DFT results

Within r2SCAN meta-GGA, BaMg4In8 in C2/m is found to have a mean density of states in a window of roughly ±0.4 eV centred on E_F of 0.371 states/eV per atom.
A Nb_Zr^× center in ZrNb4VN6 in R3 (calculated in a cell of 48 atoms) was studied in HSE06 hybrid DFT, where its mean density of states in a window of roughly ±0.4 eV centred on E_F equals 0.238 states/eV per atom.
A Ti_Sc center (site 2 of 2) in Sc6AsS5 in C2/m (4.17% Ti-doped) was studied in r2SCAN meta-GGA, where its mean density of states in a window of roughly ±0.4 eV centred on E_F equals 0.496 states/eV per atom.
A Sc_Ir center in B2 IrAl (6.25% Sc-doped) was studied in r2SCAN meta-GGA, where its mean density of states in a window of roughly ±0.4 eV centred on E_F equals 0.383 states/eV per atom.
1T-tantalum disulfide was studied in BLYP+SOC, where its mean density of states in a window of roughly ±0.4 eV centred on E_F equals 0.482 states/eV per atom.
Within DFT (PBEsol), a V_Ti^× center (14-fold site) in Ti6Al2P in P-62m (calculated in a cell of 54 atoms) is found to have a mean density of states in a window of roughly ±0.4 eV centred on E_F of 1.003 states/eV per atom.
Within HSE06 hybrid DFT, a Nb_Ti center in B1 titanium carbide (1 out of 27) is found to have a mean density of states in a window of roughly ±0.4 eV centred on E_F of 0.105 states/eV per atom.
A neutral Pd-on-La antisite in LaPdIn in P31m (27-atom cell) was studied in r2SCAN meta-GGA, where its mean density of states in a window of roughly ±0.4 eV centred on E_F equals 0.622 states/eV per atom.
A V_Ag^× center (site 2 of 4) in Ag5Cu3 in P-4m2 (calculated in a cell of 32 atoms) was studied in r2SCAN meta-GGA, where its mean density of states in a window of roughly ±0.4 eV centred on E_F equals 0.278 states/eV per atom.
A Zr_Nb center (site 1 of 2) in Hf4Nb2TiC7 in Imm2 (1 out of 4) was studied in r²SCAN+SOC, where its mean density of states in a window of roughly ±0.4 eV centred on E_F equals 0.207 states/eV per atom.
A K_Ba center in Ba4SrB3N6 in Im-3m (1 out of 8) was studied in r2SCAN meta-GGA, where its mean density of states in a window of roughly ±0.4 eV centred on E_F equals 0.363 states/eV per atom.
Within DFT (PBEsol), IrRh7 in Fm-3m is found to have a mean density of states in a window of roughly ±0.4 eV centred on E_F of 1.303 states/eV per atom.
Within r2SCAN meta-GGA, InGa4As2Sb3 in R3m is found to have a mean density of states in a window of roughly ±0.4 eV centred on E_F of 0.034 states/eV per atom.
Within AM05, a La_Ba center (12-fold site) in Ba4Sc3O10 in I4/mmm (1 out of 8) is found to have a mean density of states in a window of roughly ±0.4 eV centred on E_F of 0.902 states/eV per atom.
A Se_Cr^× center (site 2 of 2) in Cr3Se4 in P-1 (calculated in a cell of 28 atoms) was studied in HSE06 hybrid DFT, where its mean density of states in a window of roughly ±0.4 eV centred on E_F equals 0.119 states/eV per atom, its spin polarization P close to the Fermi level equals 30.79 %, its net spin magnetisation per cell equals 4 μB and its maximum local spin moment equals 3.283 μB.
Within rVV10, Zr2Ta2Se7S in Pm (small pair separation) is found to have a mean density of states in a window of roughly ±0.4 eV centred on E_F of 0.407 states/eV per atom.
La4Ge3 in I-43d was studied in HSE06 hybrid DFT (remark: doubtful), where its mean density of states in a window of roughly ±0.4 eV centred on E_F equals 0.305 states/eV per atom.
Within DFT (PBEsol), a S_Te center (site 4 of 5) in Ti3Te5 in P-1 (1 out of 20) is found to have a mean density of states in a window of roughly ±0.4 eV centred on E_F of 0.655 states/eV per atom.
Within r²SCAN+D3(BJ), a N_S center (site 3 of 3) in Ta2WS5Se in Cm (1 out of 20) is found to have a mean density of states in a window of roughly ±0.4 eV centred on E_F of 0.442 states/eV per atom.
Ta2W2SSe7 in Pm was studied in BEEF-vdW, where its mean density of states in a window of roughly ±0.4 eV centred on E_F equals 0.483 states/eV per atom.
A Si_C center in U2RhC2 in I4/mmm (1 out of 10) was studied in BEEF-vdW, where its mean density of states in a window of roughly ±0.4 eV centred on E_F equals 1.496 states/eV per atom, its spin polarization P close to the Fermi level equals 61.15 %, its net spin magnetisation per cell equals 11.72 μB and its maximum local spin moment equals 1.764 μB.
A H_i^× center in ScHf3N2 in P-3m1 (calculated in a cell of 36 atoms) was studied in r2SCAN meta-GGA, where its mean density of states in a window of roughly ±0.4 eV centred on E_F equals 0.617 states/eV per atom.
Within DFT (PBEsol), LaIn3Bi2 in C2/c is found to have a mean density of states in a window of roughly ±0.4 eV centred on E_F of 0.575 states/eV per atom.
Within r2SCAN meta-GGA, a Ge_Al center (site 2 of 2) in La12AgAl3 in P4/mmm (1 out of 6) is found to have a mean density of states in a window of roughly ±0.4 eV centred on E_F of 1.175 states/eV per atom.
A neutral Co vacancy in Fe2CoGe in P4/mmm (32-atom cell) was studied in DFT (PBEsol), where its mean density of states in a window of roughly ±0.4 eV centred on E_F equals 0.945 states/eV per atom, its spin polarization P close to the Fermi level equals -47.60 %, its net spin magnetisation per cell equals 40.02 μB and its maximum local spin moment equals 2.241 μB.
Within r2SCAN meta-GGA, a V_Pt^× center (next to 2 Ga, 8 Pt and 2 Y) in YPt6Ga in P4/mmm (calculated in a cell of 32 atoms) is found to have a mean density of states in a window of roughly ±0.4 eV centred on E_F of 0.542 states/eV per atom.
Within HSE06 hybrid DFT, a Ni_Ir center in ZrIrRhIn in I-4m2 (1 out of 8) is found to have a mean density of states in a window of roughly ±0.4 eV centred on E_F of 0.273 states/eV per atom.
Within TM, a Co_Cr^× center in CrCo4Ga3 in P4/mmm (calculated in a cell of 32 atoms) is found to have a mean density of states in a window of roughly ±0.4 eV centred on E_F of 0.640 states/eV per atom, a spin polarization P close to the Fermi level of 20.74 %, a net spin magnetisation per cell of 17.54 μB and a maximum local spin moment of 2.042 μB.
ordered Sn0.5Si2.5C in Pmm2 was studied in DFT-LDA, where its mean density of states in a window of roughly ±0.4 eV centred on E_F equals 0.293 states/eV per atom.
Within DFT (PBEsol), a Pb_Mg center in Mg2Pd3Sn3 in P63/mcm (1 out of 8) is found to have a mean density of states in a window of roughly ±0.4 eV centred on E_F of 0.347 states/eV per atom.
A Li_Au center in CaY2Au2CuIn3 in Cm (1 out of 6) was studied in DFT (PBEsol), where its mean density of states in a window of roughly ±0.4 eV centred on E_F equals 0.500 states/eV per atom.
Within r2SCAN meta-GGA, Pd substituting for Pt in PtZn7 in Fm-3m (12.5% Pd) (remark: doubtful) is found to have a mean density of states in a window of roughly ±0.4 eV centred on E_F of 0.223 states/eV per atom.